Crystal	Symmetry	Case	Functional	Result
PbBrI	Pnma	(110)-oriented surface, 10.0 Å slab	rMS-RPBEl	calculated E_g (direct) 2.921 eV
MgZnSi₂Sb₂As₂	C2	-	HSE06 hybrid DFT	cell volume per atom 25.6 Å^3/atom